Task: estimate the r²SCAN molecular dynamics result for the recoil ejection of H from the surface of (2×1)-reconstructed silicon (100) surface with one hydrogen atom bonded to each dimer atom (kick 25° from the outward normal at a random open azimuth to the H atom, which has 1 H-Si bond to the surface and is outermost, 1.18 nm² cell at 0 K, one trajectory after a recoil of 3.866 eV).
Answer: ΔE_pot at 2.46 fs 1.28 eV, ΔE_pot at 5.25 fs 2.57 eV, ΔE_pot at 10.78 fs 3.23 eV, ΔE_pot at 18.32 fs 3.45 eV and ΔE_pot at 27.14 fs 3.52 eV

Q: What does r²SCAN molecular dynamics give for one impact of a neutral 15 eV Ar atom on restructured a-Si₃N₄ with NH₂ and NH (incident along the normal, aimed at a point 0.1 Å from the highest Si atom, on a line that passes 0.60 Å from H 0.7 Å above the top and 0.66 Å from N at the top, slab at 0 K, depths below the host's highest atom, negative above it) (remark: the total energy wasn't well conserved; one trajectory, not a mean; a learned potential made the glass)?
A: The ΔE_pot at 228.3 fs is 4.52 eV.

Task: estimate the r²SCAN molecular dynamics result for one impact of a neutral 8 eV He atom on bare W(100) (incident along the normal, on a line that passes 1.63 Å from W at the top and 1.06 Å from W 1.5 Å below the top, slab at 0 K, depths below the host's highest atom, negative above it) (remark: one trajectory, not a mean).
Answer: ΔE_pot at 0.7 fs 0.04 eV, ΔE_pot at 4 fs 0.16 eV, ΔE_pot at 7.4 fs 0.46 eV, ΔE_pot at 10.8 fs 1.16 eV, ΔE_pot at 14.6 fs 2.67 eV and ΔE_pot at 19 fs 4.49 eV